{"compound": "Mg5VO6", "space_group": "C2/m", "method": "DFT-PBEsol", "magnetic moment [μB/atom]": 0.25}
{"compound": "Mg3La2Co2", "space_group": "C2/m", "system": "(100) surface, 5.0 Å film", "method": "BEEF-vdW", "magnetic moment [μB/atom]": 0.00}
{"compound": "Fe3Co4", "system": "(001) slab, about 10 Å thick ({100} on the underlying cubic axes)", "method": "DFT (r2SCAN)", "magnetic moment [μB/atom]": 2.25}
{"compound": "MnPtCu2", "space_group": "I4/mmm", "system": "(100) surface, 7.4 Å film", "method": "DFT (r2SCAN)", "magnetic moment [μB/atom]": 1.15}
{"compound": "FePt4", "space_group": "I4/m", "system": "(100) surface, 12.2 Å film", "method": "hybrid DFT (HSE06)", "magnetic moment [μB/atom]": 1.04}
{"compound": "MnCo5", "space_group": "P4/mmm", "system": "(110) surface, 6.9 Å film", "method": "DFT (r2SCAN)", "magnetic moment [μB/atom]": 2.21}
{"compound": "Co21NiPt2", "space_group": "Immm", "method": "DFT (r2SCAN)", "magnetic moment [μB/atom]": 1.71}
{"compound": "Rb2FeH4", "space_group": "I4/mmm", "method": "r2SCAN+rVV10", "magnetic moment [μB/atom]": 0.29}
{"compound": "Li3CeSb2", "space_group": "P-3m1", "system": "(10-10) surface, 15.7 Å film", "method": "PBEsol+SOC", "magnetic moment [μB/atom]": 0.15}
{"compound": "MgV2Cl6", "space_group": "C2/m", "system": "free-standing 2D crystal, 2 layers", "method": "HSE12", "remark": "not the ground state", "magnetic moment [μB/atom]": 0.67}
{"compound": "ErTiGe", "space_group": "P4/nmm", "system": "(001) surface, 7.6 Å film", "method": "r2SCAN+SOC", "magnetic moment [μB/atom]": 1.13}
{"compound": "WV2O6", "space_group": "P42/mnm", "system": "(100) surface, 9.3 Å film", "method": "DFT-PBEsol", "magnetic moment [μB/atom]": 0.33}
{"compound": "MnSn4Te5", "space_group": "I4", "method": "revTPSS", "magnetic moment [μB/atom]": 0.50}
{"compound": "Ta3V3Si2Ge", "space_group": "P-6", "method": "MS2", "magnetic moment [μB/atom]": 0.41}
{"compound": "La3IrO7", "space_group": "Cmcm", "method": "DFT (r2SCAN)", "magnetic moment [μB/atom]": 0.18}
{"compound": "Cs2MoOF5", "system": "(100) film, about 10 Å thick ({110} on the underlying cubic axes)", "method": "DFT (r2SCAN)", "magnetic moment [μB/atom]": 0.11}
{"compound": "CoPtCu2", "space_group": "I4/mmm", "system": "(100) surface, 7.3 Å film", "method": "DFT-PBEsol", "magnetic moment [μB/atom]": 0.54}
{"compound": "Ru2CoNi2Al3", "space_group": "R3m", "system": "(11-20) surface, 6.1 Å film", "method": "BLYP", "magnetic moment [μB/atom]": 0.35}
{"compound": "Ba2SrFeO6", "space_group": "I4/m", "method": "hybrid DFT (HSE06)", "magnetic moment [μB/atom]": 0.40}
{"compound": "CaMnRhP2", "space_group": "I-4m2", "system": "(100) surface, 3.9 Å film", "method": "MS-B86bl", "magnetic moment [μB/atom]": 0.80}
{"compound": "LiHoSe2", "space_group": "R-3m", "method": "PBEsol+SOC", "magnetic moment [μB/atom]": 0.95}
{"compound": "MnSnSe4", "space_group": "P2/m", "method": "PBEsol+SOC", "magnetic moment [μB/atom]": 0.47}
{"compound": "TiMnRhCo", "space_group": "F-43m", "system": "(110) surface, 6.3 Å film", "method": "BEEF-vdW", "magnetic moment [μB/atom]": 1.05}
{"compound": "TiVFeCo", "space_group": "F-43m", "system": "(110) surface, 6.1 Å film", "method": "BEEF-vdW", "magnetic moment [μB/atom]": 0.07}
{"compound": "MnCoNiSe3", "space_group": "P21/m", "system": "free-standing 2D crystal, 1 layer", "method": "rVV10", "remark": "doubtful", "magnetic moment [μB/atom]": 0.12}
{"compound": "LiTl2TiCl6", "space_group": "P-3m1", "method": "MS-PBEl", "magnetic moment [μB/atom]": 0.10}
{"compound": "Co3Zn", "space_group": "R-3m", "system": "(11-20) surface, 5.0 Å film", "method": "hybrid DFT (HSE06)", "magnetic moment [μB/atom]": 1.49}
{"compound": "Co3Ag", "space_group": "P-6m2", "system": "(11-20) surface, 7.7 Å film", "method": "WC", "magnetic moment [μB/atom]": 1.25}
{"compound": "KMnF4 (potassium tetrafluoromanganate(III))", "space_group": "P21/c", "system": "(010) surface, 7.7 Å film", "method": "DFT (r2SCAN)", "magnetic moment [μB/atom]": 0.67}
{"compound": "FeNi5Ga2", "space_group": "I4/mmm", "system": "(100) surface, 5.5 Å film", "method": "hybrid DFT (HSE06)", "magnetic moment [μB/atom]": 0.72}
{"compound": "KMnSb", "space_group": "P4/nmm", "system": "(100) surface, 9.1 Å film", "method": "DFT-PBEsol", "remark": "not the ground state", "magnetic moment [μB/atom]": 1.26}
{"compound": "SrMnSi", "space_group": "P4/nmm", "method": "PBEsol+SOC", "magnetic moment [μB/atom]": 0.68}